Calculated properties

| Crystal | Case | Theory | Shortest bond length between an Cl atom of the adsorbate and an Ta atom of the surface [Å] | Shortest bond length between an Zr atom of the adsorbate and an C atom of the surface [Å] | Largest Δr(Zr–Cl) upon adsorption [Å] |
|---|---|---|---|---|---|
| clean TaC(100) with adsorbed ZrCl₄ | adsorbed without dissociation, 0.78/nm² | r²SCAN+rVV10 | 2.62 | 2.11 | 0.177 |